DFT results

formula & symmetry & functional & net magnetic moment μ [μ_B/atom] \\
\hline
MnWCl$_5$ & C222$_1$, No. 20 & r2SCAN+U & 0.00 \\